Simulation summary

We ran rev-vdW-DF2 on SiBrN(CH3)2 adsorbed on C49 TiSi2(021) with Si termination (a < c < b setting) and found that its closest N(ads)–Si(surf) contact is 2.00 Å, its shortest silicon-silicon bond from adsorbate to surface is 2.37 Å, its closest Si(ads)–Ti(surf) contact is 2.52 Å, its r_max(C–N), adsorbate-internal bonds is 1.49 Å, its d_N–Si of the adsorbed species is 1.89 Å and its d_Si–Br of the adsorbed species is 2.28 Å.
When hexafluoroacetylacetone (enol) adsorbed on Si(100)-(2×1), with one F on each dimer atom (non-dissociative adsorption, θ = 0.85 nm⁻²) is calculated with ωB97M-V//r2SCAN+rVV10 (remark: not checked against measurements; at best metastable, as a reacted form is lower in r2SCAN+rVV10), the adsorption energy, defined as E(adsorbate/surface) − E(surface) − E(free adsorbate) is -0.60 eV.
We ran B3LYP-D4/C-PCM on intermediate no. 3 in the aqueous reaction of the HF2⁻ anion that cleaves the Zr-O bond of Zr(OH)3-OZr(OH)3, a ZrO2 cluster model (1 further explicit water, etchant at 1 mol/L, a path on which the metal first binds the new group; at this point: with the bond whole and a new group other than water on the metal) and found that its Zr–O(leaving group) distance is 2.157 Å.
When an In atom (bonded to 6 O at 2.06 to 2.61 Å) in amorphous In-Zn mixed oxide with a molar In-to-Zn ratio of 5:1 (undefected host, quenched structure no. 4) is calculated with r2SCAN with semicore states (remark: such values missed their lab check, which had only other elements; a learned potential made the glass), the ¹¹⁵In NQCC (C_Q) is 152 MHz.
We ran harmonic transition-state theory on rev-vdW-DF2 on the reaction Ti(CH3)2Cp2* → Ti(CH3)Cp2* + CH3* on N/Ti-terminated TiN(100) (remark: this method missed its lab check on barriers; the barrier may be too low, as DFT didn't follow the whole path) and found that its log10 of the rate constant of the forward reaction in s⁻¹ at 200 °C is 8.4, its log10 of the rate constant of the forward reaction in s⁻¹ at 300 °C is 9.2, its log10 of the rate constant of the forward reaction in s⁻¹ at 400 °C is 9.7, its log10 of the backward rate constant in site⁻¹ s⁻¹ at 300 °C and unit coverages is 4.5 and its log10 of the reactive sticking probability at 300 °C is -0.9.
We ran r2SCAN+rVV10 on a loss peak (mostly the antisymmetric C-H stretch of CH3 bonded to Si) in the infrared difference spectrum (after less before, reacting groups only, field normal to the surface, 20 cm-1 line width) of the step O-SiMe3* + Si2Cl6 → O-Si(SiCl3)Cl2* + SiMe3Cl (earlier: SiMe3(NMe2) binds at O-H and loses NMe2 as HNMe2; SiCl3 = trichlorosilyl) on SiO2(101) (α-cristobalite, 4.9 single silanols/nm²) (1.6 nm² supercell) (remark: not checked against measurements; the product may have lower forms) and found that its per-cell reduction in infrared intensity IIR, from peak height as a single-line equivalent is 16 km/mol.
When an O dangling bond (backed by two Al) near the interface of amorphous Al2O3 on monolayer WSe2 (1.3 Å into the amorphous Al2O3 from interface 1, total charge 0, reaction: O-H + H′2 → O-H′ + HH′) is calculated with HISS (remark: one path at one site in one model; not checked against measurements), the activation barrier in the forward direction is 0.97 eV, the barrier height for the reverse reaction is 0.97 eV and the reaction energy, ΔE is 0.00 eV.
We ran r2SCAN molecular dynamics on the recoil ejection of MoO4 from the surface of monolayer of MoS2, then modified (S replaced by 2 O: 11.5 per nm²) (kick along the outward normal to the group MoO4 as a whole with ligands that it shared with its neighbours, which has 2 Mo-O and 3 O-Mo bonds to the surface and whose Mo lies 1.85 Å below the highest atom, 1.40 nm² cell at 0 K, one trajectory after a recoil of 24.06 eV, the departing fragment being the kicked atoms with any ligands that hung on them, less any that have broken away) and found that its force pulling the departing fragment back at t = 85.38 fs is 0.82 eV/Å, its force pulling the departing fragment back at t = 101.88 fs is 3.33 eV/Å, its force pulling the departing fragment back at t = 118.45 fs is 4.58 eV/Å, its force pulling the departing fragment back at t = 141.22 fs is -0.38 eV/Å, its force pulling the departing fragment back at t = 164.05 fs is 3.06 eV/Å and its force pulling the departing fragment back at t = 173.51 fs is 1.03 eV/Å.
When the band of the antisymmetric C-H stretch of CH2 bonded to C and Ir (one mode per cell) at the reacting site before the step Et* + H* → C2H6 (earlier: C2H6 dissociates at a bond to H) on bare (111)-oriented Ir (1.0 nm² supercell) is calculated with PBEsol (remark: not checked against measurements), the out-of-plane IR intensity per cell is 0.0 km/mol.
When an orthorhombic (Pca2_1) Hf0.5Zr0.5O2(001) ferroelectric capacitor with Mo(110) electrodes at zero bias (8 cation planes thick, ordered alloy, bcc Mo strained to fit the film, abrupt single-domain model, polarization counted from cubic fluorite, with Ru in place of the metal of the electrode's first plane at its top interface, polarized away from the top interface, planes counted from the interface that the polarization points away from) is calculated with r2SCAN+rVV10 (remark: not checked against measurements), the average cation charge from Bader analysis in cation layer 7 is 2.66 e and the average cation charge from Bader analysis in cation layer 8 is 2.28 e.
We ran r2SCAN+rVV10//rev-vdW-DF2 on *CH3CH → *CH3C + *H on Ni2Al3(10-11) (Al-terminated) (remark: not checked against measurements) and found that its ΔE_rxn (species adsorbed separately) is -0.56 eV.
We ran r2SCAN with a full core hole on an O atom (of a hydroxyl; neighbours Ga at 1.87 Å (which has 4 O), In at 2.21 Å (6 O); H at 0.964 Å; 0.96 Å from the defect) at interstitial H (charge +1; as a hydroxyl; nearest metals Ga at 2.4 Å, In at 2.7 Å, Ga at 3.3 Å, Zn at 3.5 Å and Ga at 3.7 Å) in a-InGaZnO4 at a low density of 4.75 g/cm³ (remark: such values missed their lab check; a learned potential made the glass) and found that its O K-edge absorption onset shift relative to the same atom without the defect is 1.90 eV and its O K-edge XAS centroid shift vs. the same atom in the defect-free structure is 0.88 eV.
When the (V_Mg + Na_Mg) complex in rock salt MgO (charge +1, spin 2, about C2v symmetry, nucleus: O with 5 Mg at 2.06 to 2.09 Å, 3.04 Å from the atom with the most spin, mean of 2 alike) is calculated with HSE06, the p-orbital spin population in the atom's PAW sphere is 0.161 electrons.
We ran RPBE on r2SCAN geometries on vacancy-mediated yttrium diffusion in cubic ruthenium silicide RuSi (Pm-3m) (at a Si lattice site with a paired Si vacancy, rich limits bounded by the pure elements or by spontaneously forming vacancies, no competing compounds included) (remark: the same calculation in r2SCAN missed its lab check; diffusion in real samples may be far faster) and found that its activation energy for diffusion including vacancy formation in the ruthenium-rich limit is 2.29 eV and its activation energy for diffusion including vacancy formation in the silicon-rich limit is 2.76 eV.
When the reaction Si-OH + HBr → Si-Br + H2O of one molecule with one Si-OH bond in amorphous Si36O75H6 cell representing SiO2 with one OH per six silicon atoms (local environment of one typical 1.61 Å bond: 4 O around the attacked Si, 1 H and 1 Si on the leaving O, whose remaining bond makes 121° with that bond) is calculated with r2SCAN+rVV10 (remark: this method missed its lab check on reaction energies; the glass is a bond-switching model; includes a lasting rearrangement of the glass), the reaction Gibbs energy including by-product desorption to the gas phase at 25 °C and 1 bar of each gas is 0.72 eV, the reaction Gibbs energy including by-product desorption to the gas phase at 400 °C and 1 bar of each gas is 0.68 eV and the reaction Gibbs energy including by-product desorption to the gas phase at 900 °C and 1 bar of each gas is 0.65 eV.
When the (V_Ga + Sc_Ga) complex in wurtzite GaN (charge -1, spin 1, about Cs symmetry, nucleus: Ga with 4 N at 1.92 to 1.96 Å, 1.92 Å from the atom with the most spin, mean of 2 alike) is calculated with PBEsol on HSE06 geometries (remark: the isotropic part lacks core polarization), the gallium-69 contact hyperfine constant is -41.9 MHz and the Ga-69 dipolar hyperfine constant A_dip (A∥ = A_iso + 2A_dip) is 0.61 MHz.
We ran r²SCAN on the (V_P + Zn_Ga) complex in zinc blende GaP (charge state +2) (remark: such values missed their lab check, which had only other elements; one k-point can split like atoms by about 0.3 eV) and found that its average change in phosphorus 2p binding energy from its perfect-crystal value for 3 atoms 2.8 Å from the defect center (initial-state approximation) is 0.23 eV, its average change in gallium 2p binding energy from its perfect-crystal value for 3 atoms 3.6 Å from the defect center (initial-state approximation) is 1.29 eV, its average change in gallium 2p binding energy from its perfect-crystal value for 3 atoms 4.0 Å from the defect center (initial-state approximation) is 0.40 eV, its average change in phosphorus 2p binding energy from its perfect-crystal value for 2 atoms 4.1 Å from the defect center (initial-state approximation) is 0.72 eV, its average change in gallium 2p binding energy from its perfect-crystal value for 3 atoms 4.7 Å from the defect center (initial-state approximation) is 0.32 eV and its average change in phosphorus 2p binding energy from its perfect-crystal value for 3 atoms 5.1 Å from the defect center (initial-state approximation) is 0.77 eV.
When a Zn atom (bonded to 4 O at 1.91 to 2.09 Å) (the lower in coupling of 2 such) in amorphous Ga-Zn mixed oxide with a molar Ga-to-Zn ratio of 2:1 (undefected host, quenched structure no. 3) is calculated with r2SCAN with semicore states (remark: such values missed their lab check; a learned potential made the glass), the ⁶⁷Zn quadrupolar coupling constant C_Q is -26.2 MHz.
When a Nb_Al center in cubic indium aluminum phosphide InAl3P4 (P-43m) (ordered alloy) is calculated with HSE06, the emission FWHM at 300 K for electron capture in charge state +1 is 0.24 eV.
When the reaction AlCl3* → AlCl2* + Cl* on Al/Co-terminated CoAl(110) precovered with 3.3 CH2CHCH2 per nm² (0.91 nm² cell) is calculated with rev-vdW-DF2 (remark: this method missed its lab check on clean surfaces' barriers; the barrier may be too high, as the path starts above the reactants' lowest state; the saddle has no imaginary mode on a rigid slab; the layer rearranges into a higher form than its reference, and a lower one may exist), the energy barrier for the surface reaction from the adsorbed initial state is 0.66 eV and the transition-state level on the energy profile, with the gas-phase reactant as zero is -1.65 eV.
We ran r2SCAN ΔSCF on r2SCAN+rVV10 geometries on a C atom (in C3H9Si; bonded to 3 H and Si) of the adsorbed product of the step SiHMe3 → SiMe3* + H* on adsorbate-free Ta (110) facet (adsorption density 0.81 nm⁻²) (remark: not checked against measurements; the product may have lower forms) and found that its core-level C 1s binding-energy shift (relative to C bonded to 3 H and Si in gaseous SiHMe3, after adding the adsorbate-free surface's work function) is -1.21 eV, its initial-state part of the C 1s shift (relative to C bonded to 3 H and Si in gaseous SiHMe3, after adding the adsorbate-free surface's work function) is 1.11 eV and its final-state (screening) part of the C 1s shift (relative to C bonded to 3 H and Si in gaseous SiHMe3, after adding the adsorbate-free surface's work function) is -2.32 eV.
We ran rev-vdW-DF2 on the reaction Zr(CH3)2Cp2* → Zr(CH3)Cp2* + CH3* on Si-terminated ZrSi2(021) (axes c < a < b) (remark: the saddle is mainly another motion than the bond's breaking) and found that its Zr-C bond length in the transition state (breaking bond) is 2.70 Å, its magnitude of the imaginary vibrational wavenumber at the saddle point, slab kept rigid is 104 1/cm, its net QTAIM charge on the adsorbate in the transition state is -0.69 e and its ΔZPE‡ (forward) is -0.03 eV.
When a neutral N atom on As's site in bare InAs(110) surface (surface cell area 1.57 nm²) is calculated with RPBE//r2SCAN+rVV10 (remark: r2SCAN+rVV10 missed its lab check), the surface segregation energy referenced to layer 6, negative if favored is 0.13 eV, the subsurface segregation energy from layer 6 to layer 2, negative if favored is -0.19 eV, the 6th-to-3rd-layer segregation energy, negative when segregation is favoured is 0.11 eV and the segregation energy from the sixth to the fourth atomic layer, negative if favourable is -0.04 eV.
We ran rev-vdW-DF2 on CH3CH2O* → CH3CHO* + H* on Pt(111) and found that its C-H bond length in the transition state (breaking bond) is 1.42 Å, its magnitude of the imaginary vibrational wavenumber at the saddle point, slab kept rigid is 567 1/cm, its net QTAIM charge on the adsorbate in the transition state is -0.11 e and its ΔZPE‡ (forward) is -0.17 eV.